dissociation of adsorbed IrO(Me-amd) into adsorbed IrO and adsorbed Me-amd on Ir(111), Me-amd: N,N'-dimethylacetamidinate
functional: rev-vdW-DF2
remark: this method puts whole depositions too far uphill
reaction energy with each species adsorbed separately: -0.44 eV